Simulation summary

- Ag2 As1 Cs4 Sb1 (#38): DFT-r2SCAN calculated density 4.911 g/cm^3, average nearest-neighbour interatomic distance 3.176 angstrom, unit-cell edge length a 6.734 angstrom, b-axis lattice constant 11.46 angstrom, unit cell dimension c 8.270 angstrom, avg. NN distance at the Ag site (2 neighbors) 2.616 angstrom